Calculated properties

PET-MAD-S 1.6 (machine-learned potential) run on Zn5Se3Te2 (Imm2) finished: shear modulus (Hill average) = 27.42 GPa, Young's modulus (Hill average) = 70.36 GPa, Poisson's ratio (Hill average) = 0.283, longitudinal speed of sound in a polycrystal = 4.075 km/s, transverse speed of sound in a polycrystal = 2.242 km/s, elastic Debye temperature = 254.7 K
DFT-PBE run on SnMg₄Si₃N₈ (C2), neutral Mg(Si) center (site 2 of 2), cell size N_atoms = 32 finished: calculated widest gap near the Fermi level = 2.507 eV, calculated gap between filled and empty levels = 0.000 eV
PET-MAD-S 1.6 (machine-learned potential) run on zinc-blende SiGe (F-43m) finished: shear modulus (Hill average) = 46.58 GPa, Young's modulus (Hill average) = 116.6 GPa, elastic constant C11 = 123.4 GPa, elastic constant C12 = 55.57 GPa, elastic constant C44 = 57.60 GPa
BLYP run on Ba₂FeNbO₆ (barium iron niobate) (P4/mmm), N(O) center (next to 2 Nb), 8.33% N substitution finished: density of states within about 0.4 eV of the Fermi level = 0.215 states/eV per atom, spin polarisation near the Fermi level = -31.91 %, net spin moment of the cell = 7.356 μB, largest spin moment on one atom = 2.946 μB